DFT results

* bare TiN(100) slab, reaction SiH3(NSi2H6) → SiH2(NSi2H6)* + H*, 1.16 nm² cell, gas at 10 Pa: transition-state theory on optB88-vdW//r²SCAN+rVV10 (remark: r2SCAN+rVV10 missed its lab check on sticking probabilities; assumes that the H is carried off) log10 of the site-normalised net rate (s⁻¹) at 150 °C, parallel reactions not considered 1.8, log10 of the site-normalised net rate (s⁻¹) at 250 °C, parallel reactions not considered 2.3, log10 of the site-normalised net rate (s⁻¹) at 350 °C, parallel reactions not considered 1.4, log10 of the site-normalised net rate (s⁻¹) at 450 °C, parallel reactions not considered 0.8
* amorphous SiO2 with 4.1 OH per nm², reaction O-[C3H9Si]* + TiI4 → O-TiI3* + [C3H9Si]I at a full inhibitor layer of (dimethylamino)trimethylsilane (bound by SiMe3(NMe2) + H* → SiC3H9* + C2H7N; 2.8 per nm²), 1.45 nm² cell, gas at 10 Pa: transition-state theory on ωB97M-V//r²SCAN+rVV10 (remark: not checked against measurements; one patch of a glass that a learned potential made; the slab has a lower form; with estimated vibrations) log10 of the site-normalised net rate (s⁻¹) at 250 °C, parallel reactions not considered -18.1, log10 of the site-normalised net rate (s⁻¹) at 400 °C, parallel reactions not considered -14.6, log10 of the site-normalised net rate (s⁻¹) at 550 °C, parallel reactions not considered -12.3
* bare (110) face of molybdenum, reaction [C4H9S]* + AlCl3 → Cl* + [C4H9S]AlCl2* at a full inhibitor layer of butanethiol (bound by BuSH → C4H9S* + ½ H2; 5.9 per nm²), less one molecule per cell,, 1.54 nm² cell, gas at 10 Pa: transition-state theory on rev-vdW-DF2//r²SCAN+rVV10 (remark: not checked against measurements; from a constrained structure, not a true saddle; other bonds change too; the rate leaves out the wait in a deeper state, so may be far too fast; the separated products may be too high; the top may be a constrained point on the way into the layer; with estimated vibrations) log10 of the site-normalised net rate (s⁻¹) at 150 °C, parallel reactions not considered -2.6, log10 of the site-normalised net rate (s⁻¹) at 250 °C, parallel reactions not considered -2.1, log10 of the site-normalised net rate (s⁻¹) at 350 °C, parallel reactions not considered -1.7
* bare Ru(0001), reaction C2H5S* → C2H5* + S* at a full inhibitor layer of diethyl disulfide (bound by Et2S2 → 2 C2H5S*; 2.5 per nm²), 1.57 nm² cell: transition-state theory on r²SCAN+rVV10 (remark: this method missed its lab check on layers' densities and losses; the loss may only thin the layer; the product can fall back, so it assumes a further step that takes 1 s; the products may lie far above their lowest places; with estimated vibrations) log10 of the site-normalised net rate (s⁻¹) at 150 °C, parallel reactions not considered -0.4, log10 of the site-normalised net rate (s⁻¹) at 250 °C, parallel reactions not considered -0.4, log10 of the site-normalised net rate (s⁻¹) at 350 °C, parallel reactions not considered -0.4, log10 of the site-normalised net rate (s⁻¹) at 450 °C, parallel reactions not considered -0.4
* bare amorphous Al2O3, reaction SiMe3(NMe2) → SiC4H12N* + CH3* (SiMe3(NMe2) = (dimethylamino)trimethylsilane), 1.11 nm² cell, gas at 10 Pa: transition-state theory on HSE06-D3(BJ)//r²SCAN+rVV10 (remark: r2SCAN+rVV10 missed its lab check on sticking probabilities; one patch of a glass that a learned potential made; the product can fall back, so it assumes a further step that takes 1 s) log10 of the site-normalised net rate (s⁻¹) at 150 °C, parallel reactions not considered 0.9, log10 of the site-normalised net rate (s⁻¹) at 250 °C, parallel reactions not considered 2.9, log10 of the site-normalised net rate (s⁻¹) at 350 °C, parallel reactions not considered 3.7, log10 of the site-normalised net rate (s⁻¹) at 450 °C, parallel reactions not considered 1.8
* amorphous TiO2 with 4.1 OH per nm², carrying the product of O-H* + Mo(NMe2)4 → O-Mo(NMe2)3* + HNMe2, reaction Mo(NMe2)3* + H2 → MoH(NMe2)2* + HNMe2, 1.46 nm² cell, gas at 10 Pa: transition-state theory on optB88-vdW//r²SCAN+rVV10 (remark: not checked against measurements; a lower path may exist; its electronic state is in doubt; one patch of a glass that a learned potential made; the precursor's own reaction is doubtful; the product can fall back, so it assumes a further step that takes 1 s) log10 of the site-normalised net rate (s⁻¹) at 150 °C, parallel reactions not considered -13.4, log10 of the site-normalised net rate (s⁻¹) at 250 °C, parallel reactions not considered -10.2, log10 of the site-normalised net rate (s⁻¹) at 350 °C, parallel reactions not considered -7.5, log10 of the site-normalised net rate (s⁻¹) at 450 °C, parallel reactions not considered -5.6
* bare (0001) face of cobalt, reaction RuCp2 → Ru(C5H5)* + C5H5* (RuCp2 = bis(cyclopentadienyl)ruthenium), 0.84 nm² cell, gas at 10 Pa: transition-state theory on r²SCAN+rVV10 (remark: this method missed its lab check on sticking probabilities; a higher saddle may lie on the way; crowded by its periodic images; the adsorbed molecule has a nearly broken bond; the product can fall back, so it assumes a further step that takes 1 s) log10 of the site-normalised net rate (s⁻¹) at 150 °C, parallel reactions not considered 1.4, log10 of the site-normalised net rate (s⁻¹) at 250 °C, parallel reactions not considered 3.4, log10 of the site-normalised net rate (s⁻¹) at 350 °C, parallel reactions not considered 3.7, log10 of the site-normalised net rate (s⁻¹) at 450 °C, parallel reactions not considered 2.5
* amorphous MoO3 with 4.1 OH per nm² (a model of molybdenum's native oxide), carrying the product of Mo(MeCp)(CO)2(NO) → Mo(MeCp)(CO)(NO)* + CO, reaction Mo(MeCp)(CO)(NO)* + H2 → MoH(MeCp)(CO)(NO)* + H* (with that H on an atom that held the fragment, with further changes of bonds), 1.46 nm² cell, gas at 10 Pa: transition-state theory on r²SCAN+rVV10 (remark: not checked against measurements; a spin crossing wasn't calculated; one patch of a glass that a learned potential made; other bonds change too; the precursor's own reaction is doubtful; the product can fall back, so it assumes a further step that takes 1 s) log10 of the site-normalised net rate (s⁻¹) at 150 °C, parallel reactions not considered -9.5, log10 of the site-normalised net rate (s⁻¹) at 250 °C, parallel reactions not considered -8.8, log10 of the site-normalised net rate (s⁻¹) at 350 °C, parallel reactions not considered -9.1, log10 of the site-normalised net rate (s⁻¹) at 450 °C, parallel reactions not considered -9.4
* amorphous HfO2 surface with an OH density of 6.7 nm⁻², reaction O-H* + GaCl3 → O-GaCl2* + HCl, 1.19 nm² cell, gas at 10 Pa: transition-state theory on ωB97M-V//r²SCAN+rVV10 (remark: r2SCAN+rVV10 missed its lab check on sticking probabilities; a by-product's leaving isn't counted; a lower path may exist; an upper limit; includes a surface proton's move; one patch of a glass that a learned potential made; the adsorbed product is no minimum; the products lie above the transition state; the saddle covers only an earlier part of the step; with estimated vibrations) log10 of the site-normalised net rate (s⁻¹) at 150 °C, parallel reactions not considered -1.8, log10 of the site-normalised net rate (s⁻¹) at 250 °C, parallel reactions not considered 0.9, log10 of the site-normalised net rate (s⁻¹) at 350 °C, parallel reactions not considered 2.7, log10 of the site-normalised net rate (s⁻¹) at 450 °C, parallel reactions not considered 3.8
* NH2- and H-passivated Si(100)-(2×1) with one of each on every dimer and the NH2 groups lined up on a single side of the row, reaction [C4H9S]* + Hf(NMe2)4 → NMe2* + [C4H9S]Hf(NMe2)3 (Hf(NMe2)4 = tetrakis(dimethylamido)hafnium) at a full inhibitor layer of butanethiol (bound by BuSH + NH2* → C4H9S* + NH3; 3.4 per nm²), less one molecule per cell,, 1.18 nm² cell, gas at 10 Pa: transition-state theory on optB88-vdW//r²SCAN+rVV10 (remark: not checked against measurements; from a constrained structure, not a true saddle; the separated products may be too high; with estimated vibrations) log10 of the site-normalised net rate (s⁻¹) at 150 °C, parallel reactions not considered -6.3, log10 of the site-normalised net rate (s⁻¹) at 250 °C, parallel reactions not considered -6.4, log10 of the site-normalised net rate (s⁻¹) at 350 °C, parallel reactions not considered -6.4
* bare (110) face of tungsten, reaction C9H13O3Si* + H2O → SiPh(OMe)3 + OH* at a full inhibitor layer of trimethoxy(phenyl)silane (bound by SiPh(OMe)3 → SiC9H13O3* + ½ H2; 1.3 per nm²), 1.48 nm² cell, gas at 10 Pa: transition-state theory on rev-vdW-DF2//r²SCAN+rVV10 (remark: r2SCAN+rVV10 missed its lab check on layers' densities and losses; a higher saddle may lie on the way; crowded by its periodic images; includes a rearrangement of the surface; some of the layer's molecules broke further as it was packed; the loss may only thin the layer) log10 of the site-normalised net rate (s⁻¹) at 150 °C, parallel reactions not considered -14.9, log10 of the site-normalised net rate (s⁻¹) at 250 °C, parallel reactions not considered -7.9, log10 of the site-normalised net rate (s⁻¹) at 350 °C, parallel reactions not considered -4.6, log10 of the site-normalised net rate (s⁻¹) at 450 °C, parallel reactions not considered -2.6
* bare Cu(111), reaction [C4H11O3Si]H* + Hf(NMe2)4 → [C4H11O3Si]Hf(NMe2)3* + HNMe2 (Hf(NMe2)4 = tetrakis(dimethylamido)hafnium) at a full inhibitor layer of butyltrihydroxysilane (bound by Si(nBu)(OH)3 → SiC4H11O3* + ½ H2; 5.4 per nm²), 1.48 nm² cell, gas at 10 Pa: transition-state theory on rev-vdW-DF2//r²SCAN+rVV10 (remark: not checked against measurements; from a constrained structure, not a true saddle; the final products' energy is unknown; the reference layer relaxed to a lower form; with estimated vibrations) log10 of the site-normalised net rate (s⁻¹) at 150 °C, parallel reactions not considered -58.9, log10 of the site-normalised net rate (s⁻¹) at 250 °C, parallel reactions not considered -48.7, log10 of the site-normalised net rate (s⁻¹) at 350 °C, parallel reactions not considered -41.7